HSE gives F in an interstitial position in zinc-blende ZnS (F-43m, cubic) (most stable configuration on the diffusion path) (remark: not checked against measurements) a relaxation volume (charge -1, Fermi level at the valence band top) of 7.1 Å³ and a relaxation volume (charge -1, Fermi level at the conduction band bottom) of -3.0 Å³.

DD-r²SCAN predicts that a defect pair of an In-site vacancy and a substitutional Si impurity at the Ga site in IGZO (P2/m, monoclinic) (ordered cations, ground-state configuration in each charge state) (remark: not checked against measurements) has a relaxation volume (charge -1, Fermi level at the valence band top) of -1.9 Å³ and a relaxation volume (charge -1, Fermi level at the conduction band bottom) of -5.6 Å³.

r²SCAN gives Zr on Si's site in β-Si3N4 (P63/m) (in its lowest form at each charge) (remark: not checked against measurements) a relaxation volume (charge -1, Fermi level at the valence band top) of 14.6 Å³ and a relaxation volume (charge -1, Fermi level at the conduction band bottom) of 12.3 Å³.

HSE gives interstitial H in HfO2 (Pca21) (in the lowest form on its migration path) (remark: a rival form or path lies close; not checked against measurements) a relaxation volume (charge +1, Fermi level at the valence band top) of 1.8 Å³ and a relaxation volume (charge +1, Fermi level at the conduction band bottom) of 3.2 Å³.

DD-r²SCAN predicts that interstitial F in bixbyite In2O3 (Ia-3) (in its lowest form at each charge) (remark: not checked against measurements) has a relaxation volume (charge -1, Fermi level at the valence band top) of 6.4 Å³, a relaxation volume (charge -1, Fermi level at the conduction band bottom) of 0.7 Å³, a slope of the formation energy with tensile biaxial strain in the (001) plane (charge -1, Fermi level at the valence band top) of -74 meV/%, a slope of the formation energy with tensile strain under uniaxial stress along [110] (charge -1, Fermi level at the valence band top, minimum over orientations) of -44 meV/% and a slope of the formation energy with tensile strain under uniaxial stress along [110] (charge -1, Fermi level at the valence band top, maximum over orientations) of -7 meV/%.

GGA-PBEsol predicts that Ga in an interstitial position in ordered Hf0.5Zr0.5O2 (Pc, monoclinic) (ordered alloy, lowest-energy configuration along the migration path) (remark: a rival form or path lies close; not checked against measurements) has a relaxation volume (charge +3, Fermi level at the valence band top) of 16.8 Å³ and a relaxation volume (charge +3, Fermi level at the conduction band bottom) of 23.6 Å³.

HSE gives interstitial H next to interstitial H in zinc-blende SiGe (F-43m) (an ordered alloy, in its lowest form at each charge) (remark: not checked against measurements) a relaxation volume (charge 0) of 5.1 Å³, a slope of the formation energy with tensile biaxial strain in the (001) plane (charge 0, minimum over orientations) of -38 meV/%, a slope of the formation energy with tensile biaxial strain in the (001) plane (charge 0, maximum over orientations) of -33 meV/%, a slope of the formation energy with tensile strain under uniaxial stress along [110] (charge 0, minimum over orientations) of -18 meV/% and a slope of the formation energy with tensile strain under uniaxial stress along [110] (charge 0, maximum over orientations) of -16 meV/%.

r²SCAN predicts that Na in an interstitial position in disilicon dinitride oxide (Cmc21, orthorhombic) (most stable configuration on the diffusion path) (remark: not checked against measurements) has a relaxation volume (charge +1, Fermi level at the valence band top) of -0.2 Å³ and a relaxation volume (charge +1, Fermi level at the conduction band bottom) of 10.5 Å³.